Computed values

We ran r2SCAN meta-GGA on CaY5S6 (space group C2/m) and found that its unscreened plasma energy of free electrons is 4.86 eV, its least unscreened plasma energy over polarisations is 4.46 eV, its lowest plasmon is 2.77 eV, its width of clear window above plasmon is 1.34 eV, its plasmonic quality −ε1/ε2 at 633 nm is 4.2 and its sunlight absorbed by an opaque piece is 25 %. When hexagonal LaZr5 (space group No. 187) is calculated with r2SCAN meta-GGA, the unscreened plasma energy of free electrons is 3.09 eV, the least unscreened plasma energy over polarisations is 2.26 eV, the lowest plasmon is 9.77 eV, the plasmonic quality −ε1/ε2 at 633 nm is 0.36, the sunlight absorbed by an opaque piece is 33 % and the daylight through a 10 nm film is 17 %. When rhombohedral Ca3Mg2Zn7 (space group No. 166) is calculated with r2SCAN meta-GGA, the unscreened plasma energy of free electrons is 5.36 eV, the least unscreened plasma energy over polarisations is 5.21 eV, the lowest plasmon is 11.84 eV, the plasmonic quality −ε1/ε2 at 633 nm is 1.1, the sunlight absorbed by an opaque piece is 25 % and the daylight through a 10 nm film is 30 %. We ran r2SCAN meta-GGA on orthorhombic Mg6Zn5Sn (space group No. 71) and found that its unscreened plasma energy of free electrons is 8.10 eV, its least unscreened plasma energy over polarisations is 7.68 eV, its lowest plasmon is 12.09 eV, its plasmonic quality −ε1/ε2 at 633 nm is 0.85, its sunlight absorbed by an opaque piece is 16 % and its daylight through a 10 nm film is 15 %. When Tb2Ni3B6 (space group Cmmm) is calculated with r2SCAN meta-GGA, the unscreened plasma energy of free electrons is 3.28 eV, the least unscreened plasma energy over polarisations is 2.76 eV, the lowest plasmon is 18.27 eV, the plasmonic quality −ε1/ε2 at 633 nm is 0.29, the sunlight absorbed by an opaque piece is 43 % and the daylight through a 10 nm film is 30 %. We ran r2SCAN meta-GGA on tetragonal ordered CaIn0.75Ga0.25 (space group No. 123) and found that its unscreened plasma energy of free electrons is 5.98 eV, its least unscreened plasma energy over polarisations is 5.68 eV, its lowest plasmon is 10.89 eV, its plasmonic quality −ε1/ε2 at 633 nm is 1.0, its sunlight absorbed by an opaque piece is 32 % and its daylight through a 10 nm film is 41 %. We ran r2SCAN meta-GGA on tetragonal TaCo2Ru (space group No. 123) and found that its unscreened plasma energy of free electrons is 5.22 eV, its least unscreened plasma energy over polarisations is 4.64 eV, its lowest plasmon is 16.59 eV, its sunlight absorbed by an opaque piece is 39 %, its daylight through a 10 nm film is 13 % and its width of hyperbolic range is 0.00 eV. We ran r2SCAN+rVV10 on tetragonal BaAg2SnAs (space group No. 107) and found that its unscreened plasma energy of free electrons is 4.00 eV, its least unscreened plasma energy over polarisations is 3.48 eV, its lowest plasmon is 11.42 eV, its sunlight absorbed by an opaque piece is 54 %, its daylight through a 10 nm film is 36 % and its width of hyperbolic range is 0.23 eV. When YGa5 (space group Cmmm) is calculated with r2SCAN meta-GGA, the unscreened plasma energy of free electrons is 6.47 eV, the least unscreened plasma energy over polarisations is 5.37 eV, the lowest plasmon is 13.86 eV, the plasmonic quality −ε1/ε2 at 633 nm is 0.75, the sunlight absorbed by an opaque piece is 23 % and the daylight through a 10 nm film is 10 %. When hexagonal Zr3Ir2Au3 (space group No. 189) is calculated with r2SCAN meta-GGA, the unscreened plasma energy of free electrons is 3.58 eV, the least unscreened plasma energy over polarisations is 3.50 eV, the lowest plasmon is 12.86 eV, the plasmonic quality −ε1/ε2 at 633 nm is 0.02, the sunlight absorbed by an opaque piece is 42 % and the daylight through a 10 nm film is 28 %. When monoclinic La3Ir2Cu4 (space group No. 12) is calculated with r2SCAN meta-GGA, the unscreened plasma energy of free electrons is 2.81 eV, the least unscreened plasma energy over polarisations is 2.08 eV, the lowest plasmon is 11.46 eV, the sunlight absorbed by an opaque piece is 44 %, the daylight through a 10 nm film is 20 % and the width of hyperbolic range is 0.00 eV. We ran r2SCAN meta-GGA on orthorhombic ScNiRhAu (space group No. 47) and found that its unscreened plasma energy of free electrons is 4.01 eV, its least unscreened plasma energy over polarisations is 3.79 eV, its lowest plasmon is 11.83 eV, its sunlight absorbed by an opaque piece is 43 %, its daylight through a 10 nm film is 12 % and its width of hyperbolic range is 0.00 eV.